At the PBEsol level, tetragonal MoTa7 (P4/mmm, no. 123) shows a mean atomic volume of 17.3 Å3/atom.
At the MACE-MPA-0 (machine-learned potential) level, hexagonal RuAlMo4N2 (P-6m2, no. 187) (uniaxially strained by -1.5% along [11-20]) shows a mean atomic volume of 12.4 Å3/atom.
At the r²SCAN level, orthorhombic Al5P2As3 (Imm2, no. 44) shows a directionally averaged hole effective mass (harmonic mean) of 0.408 m0.
According to rSCAN, rhombohedral Mo2Ti3C2N3 (R3m, no. 160) (at p = 8 GPa) has a D(E) averaged from about 0.2 eV below to about 0.2 eV above E_F of 0.412 states/eV per atom.
At the LDA level, FeCuGa2 (P4/mmm) (+2.4% uniaxial strain along [001]) (remark: doubtful: it relaxed to a cell whose proportions differ from the given one's by over 8%) shows a calculated bandgap energy of 0.00 eV.
According to r2SCAN+rVV10, cubic RuNb3 (Pm-3n, no. 223) (uniaxially strained by -0.5% along [111]) has a mean atomic volume of 16.8 Å3/atom.
At the WC level, tetragonal Fe5Hf4Sc (P4/mmm, no. 123) shows a D(E) averaged from about 0.2 eV below to about 0.2 eV above E_F of 0.396 states/eV per atom.
According to r²SCAN, trigonal MoV2O6 (P-31m, no. 162) has a mean atomic volume of 10.1 Å3/atom.
According to r²SCAN, Y2Si2O7 (P21/m) (+4.5% shear strain between [001] and [010]) has a mean nearest-neighbor separation of 1.726 Å, a min. O–1NN distance of 1.607 Å and a largest O–ligand distance in the first coordination shell of 1.679 Å.
According to r²SCAN, tetragonal Pt2BaP (I41/amd, no. 141) (under biaxial strain of +1.5% in the (110) plane) has a strain component in the direction normal to (110) of -2.200 %.
At the PBEsol level, cubic W3Co (Fm-3m, no. 225) shows a calculated bandgap energy of 0.00 eV.
At the r2SCAN+D3(BJ) level, orthorhombic ScHSSe (Cmc21, no. 36) (under biaxial strain of +2% in the (010) plane) shows a median of the energy distribution of optical transitions of 5.178 eV, a strain energy of 5.682 meV atom⁻¹ and an average in-plane stress (tensile positive) of 2.109 GPa.
According to SevenNet-0 (machine-learned potential), tetragonal CuRh2Zr3 (P4/mmm, no. 123) (remark: without LO-TO splitting) has an ω_max(Γ) of 145 cm^-1.
According to optB88-vdW, paramontroseite VO2 (Pnma) has a magnetic moment per atom of 0.33 Bohr magnetons per atom.
According to LAK, CoV (Pm-3m) (+0.5% uniaxial strain along [110]) has a magnetic moment per atom of 0.99 Bohr magnetons per atom.
According to PBEsol, monoclinic VCl3 (C2/m, no. 12) has a D(E) averaged from about 0.2 eV below to about 0.2 eV above E_F of 1.000 states/eV per atom, a spin polarization near the Fermi level of 100 % and a largest atomic spin magnetic moment of 1.786 μ_B.
According to PBEsol, a sheet of WSO6 has a formation energy from the elements of -1.35 eV per atom.
At the SevenNet-0 (machine-learned potential) level, monoclinic Al2GaP3 (Cc, no. 9) (uniaxially strained by +1% along [100]) shows a strain energy of 0.556 meV atom⁻¹ and a uniaxial stress (tension positive) of 0.868 GPa.
At the r²SCAN level, Ni3Al5 (C2/m) (+3% biaxial strain in the (001) plane, other dimensions held) shows a mean nearest-neighbor separation of 2.494 Å, a min. Ni–1NN distance of 2.488 Å and a largest Ni–ligand distance in the first coordination shell of 2.892 Å.
According to DD-r2SCANH, monoclinic CsAsF4 (C2, no. 5) has a calculated bandgap energy of 8.91 eV.
According to optB86b-vdW, orthorhombic AgLaCaS2Se (Cmcm, no. 63) has a calculated bandgap energy of 1.80 eV.
According to PBEsol+SOC, monoclinic WMnPb2O6 (C2/m, no. 12) has a magnetic moment per atom of 0.50 Bohr magnetons per atom.
According to r²SCAN, rhombohedral CuSbF6 (R-3, no. 148) has a calculated bandgap energy of 0.00 eV.
At the PBEsol level, rhombohedral Cu3NiCo4 (R-3m, no. 166) (at p = 2.5 GPa) shows a volume change of -1.187 %.
According to RPA@r2SCAN, tetragonal Nb3B2 (P4/mbm, no. 127) has a formation energy from the elements of -0.70 eV per atom.
According to LDA, tetragonal Al2CuAgS4 (I-42m, no. 121) (at p = 10 GPa) has a calculated bandgap energy of 1.91 eV.
At the LDA level, hexagonal TiSc3N2 (P63/mmc, no. 194) (at p = 6 GPa) shows a D(E) averaged from about 0.4 eV below to about 0.4 eV above E_F of 0.731 states/eV per atom.
At the HSE06 level, orthorhombic Cd3Pb2SeTe4 (Immm, no. 71) shows a D(E) averaged from about 0.2 eV below to about 0.2 eV above E_F of 0.116 states/eV per atom.
At the HSE06 level, FeS2I (C2/m) (+3% biaxial strain in the (001) plane) shows a magnetic moment per atom of 0.00 Bohr magnetons per atom.
At the MS-PBEl level, hexagonal CrZr6As2 (P-62m, no. 189) (at p = 15 GPa) shows a mean atomic volume of 17.6 Å3/atom.
At the r²SCAN level, rhombohedral Ca4SSe3 (R-3m, no. 166) shows a mean atomic volume of 25.5 Å3/atom.
According to revM11, rhombohedral Bi2Se3 (R-3m, no. 166) (uniaxially strained by +1.5% along [1-100]) has a calculated smallest direct gap of 5.317 eV. In experiments on unstrained Bi2Se3 (tetradymite, R-3m), the band gap is 0.27 eV (298 K).